Simulation summary

r²SCAN+rVV10//rev-vdW-DF2 run on solid Ir(hfac)3, hypothetical molecular crystal, P21/c, primitive cell containing 4 f.u., structure prototype: the Cr analog (remark: the same calculation in rev-vdW-DF2 missed its lab check on differences between like compounds) finished: static sublimation energy (no vibrations) = 155.6 kJ/mol, sublimation enthalpy at 298 K (estimated as the static energy minus 2RT) = 150.6 kJ/mol
rev-vdW-DF2 run on amorphous SiO2 surface carrying 2.1 × 10¹⁴ OSi(CH3)3/cm² and 2.1 × 10¹⁴ OH/cm², band of the O-H stretch of weakly hydrogen-bonded OH bonded to Si (2 modes per cell), computational cell 1.5 nm² in area (remark: such values missed their lab check in r2SCAN+rVV10; one small patch, and a learned potential made the glass) finished: harmonic wavenumber (intensity-weighted mean) = 3584 cm-1
transition-state theory on HSE06-D3(BJ)//r²SCAN+rVV10 run on otherwise H-covered Si(001)-2×1, reaction SiH2Cl2(g) → SiH2Cl* + Cl* (dissociative adsorption) at neighbouring atoms of two dimers in one row (bare Si and bare Si), 2.36 nm² cell (remark: r2SCAN+rVV10 missed its lab check on barriers) finished: log10 of the rate of crossing the barrier in s⁻¹ (from the gas at 1 Torr, per free site, 400 °C) = 2.8, log10 of the rate of crossing the barrier in s⁻¹ (from the gas at 1 Torr, per free site, 600 °C) = 2.6, log10 of the rate of crossing the barrier in s⁻¹ (from the gas at 1 Torr, per free site, 800 °C) = 2.5, log10 of the rate of crossing the barrier in s⁻¹ (from the gas at 1 Torr, per free site, 1000 °C) = 2.4, log10 of the rate constant of crossing the barrier in s⁻¹ (from the adsorbed state, 400 °C) = 9.8, log10 of the rate constant of crossing the barrier in s⁻¹ (from the adsorbed state, 600 °C) = 10.3
r²SCAN+rVV10 run on amorphous HfO2 with 6.7 F per nm², reaction Hf* + F* + Hacac(g) → Hf(acac)* + HF(g) at a top Hf atom (originally bonded to 5 F and 1 O), 1.19 nm² cell (remark: not checked against measurements; a state may be metastable; one patch of a glass that a learned potential made; the surface is metastable, as it has a lower form) finished: reaction energy of the ligand's uptake = -0.44 eV
HSE06 on r²SCAN geometries run on a-InGaZnO4 model prepared by cooling at 3 K/ps, O vacancy (charge +1; the missing O was bonded to 2 Ga and 1 Zn; nearest metals Ga at 1.8 Å, Zn at 2.0 Å, Ga at 2.6 Å, Ga at 3.0 Å and Zn at 3.5 Å) (remark: not checked against measurements; a learned potential made the glass; this form is never the stable one in HSE06) finished: standard deviation of the whole ESR pattern from In, Ga and H hyperfine splittings = 109.0 mT, standard deviation of the whole ESR pattern from In, Ga and H hyperfine splittings (without the nucleus that adds most) = 5.5 mT, participation ratio of the spin (as a share of a cell of about 170 atoms) = 0.026
PBEsol (partly with r²SCAN force constants) + T-matrix and Boltzmann transport run on β-Si3N4 (P63/m), B on Si's site, charge -1, no free-carrier scattering, 1e20 defects/cm³, averaged over directions (remark: the same calculation in r2SCAN missed its lab check on dopants that give free carriers; the defect's scattering is probably a little low; this method makes the pure crystal's conductivity far too high) finished: lattice thermal conductivity at 200 K = 228 W/(m K), lattice thermal conductivity at 400 K = 96.2 W/(m K), lattice thermal conductivity at 600 K = 60.1 W/(m K)
HSE06 (partly with r²SCAN force constants) + T-matrix and Boltzmann transport run on alpha-Al2O3 (R-3c), Sn on Al's site, charge +1, no free-carrier scattering, 1e20 defects/cm³, averaged over directions (remark: the same calculation in r2SCAN missed its lab check on dopants that give free carriers; the defect's scattering is probably a little low) finished: lattice thermal conductivity at 200 K = 45.4 W/(m K), lattice thermal conductivity at 400 K = 20.9 W/(m K), lattice thermal conductivity at 600 K = 14.2 W/(m K)
HSE06 run on wurtzite GaN (P6_3mc), interstitial N (N_i), total magnetic moment 1 μB for q = 0 and 0 μB for q = -1 finished: transition level above valence band (0/-1) = 2.60 eV, transition level below conduction band (0/-1) = 0.61 eV